{"compound": "non-crystalline Si–Al–Y–O–N (17.1 at.% Si, 12.9 at.% Al, 8 at.% Y, 54.5 at.% O and 7.4 at.% N)", "method": "HSE06 hybrid DFT", "remark": "a learned potential made the glass", "calculated gap with tail states [eV]": 4.760}